LaAlH6 [R-3m], (11-20) surface, 12.9 Å film by PBE => ionization energy 5.39 eV
LiZn [Pm3̄m], (110) surface plane, thickness t = 6.4 Å by PBE+D3(BJ) => work function 3.61 eV
ordered Ba₀.₅Sr₀.₅TiO₃ [Amm2] by PBEsol+U => volume 12.2 Å³/atom
ordered Ga₀.₇₅Al₀.₂₅P₀.₅As₀.₅ [Cm], (010) surface plane, thickness t = 6.0 Å by HSE06@PBE => calculated band gap 1.03 eV
LiCrSSe [R3m], neutral point defect S_{Se}, 28-site supercell, all Δμ = 0 relative to the elemental phases by PBE => formation energy -0.31 eV
titanium, (112̄0) slab, t ≈ 9 Å, outermost Ti atoms replaced with Al by PBE => mean distance to the nearest neighbour 2.794 Å, height between the outermost atoms 7.244 Å, distance from a replaced site to the nearest atom of the rest of the film 2.779 Å
HfSnS₄, (110) slab, film thickness ~8 Å, {100}-oriented with respect to the parent cubic axes, O in place of the outermost S by HSE06@PBE => calculated band gap 1.67 eV
Si3As3N [P63/m], (0001) surface, 3.8 Å film by PBEsol+D3(BJ) => electron affinity 3.50 eV